{"formula": "Zn at the Σ5 (001) twist grain boundary in fcc Cu", "case": "most stable site, one solute atom per 0.64 nm²", "xc": "r²SCAN", "minimum Zn-Cu distance from the solute [Å]": 2.62, "Bader partial charge of the Zn impurity atom [e]": 0.27, "Voronoi polyhedral volume of the Zn solute atom [Å^3]": 13.2}